DFT results

Al(N(CH3)2) adsorbed on Al/Ni-terminated NiAl(110) precovered with 7.5 Cl per nm², surface cell area 0.94 nm²
functional: rev-vdW-DF2
shortest bond from adsorbate Al to surface Ni: 2.39 Å
shortest bond from adsorbate Al to surface Al: 3.09 Å
Al-N bond length within the adsorbate: 1.81 Å
C-N bond length within the adsorbate: 1.45 Å

AlMe2(OiPr) adsorbed on bare Ni(111), coverage 1.20 × 10¹⁴ cm⁻², molecular state
functional: vdW-DF2
remark: at best metastable, as a reacted form is lower in r2SCAN+rVV10
shortest bond from adsorbate Al to surface Ni: 2.54 Å